DFT results

Formula  Theory  Remark  Energy change on dissociation at 0 K [eV]
gas-phase dissociation As(NEtMe)2(OH)⁻ → As(NEtMe)(OH)⁻ + NEtMe  ωB97M-V//ωB97X-D3(BJ)  not checked against measurements; the ion is at best metastable  1.00
the gas-phase dissociation Te(OH)(OtBu)⁺ → Te(OH)⁺ + OtBu  ωB97M-V//ωB97X-D3(BJ)  not checked against measurements  3.21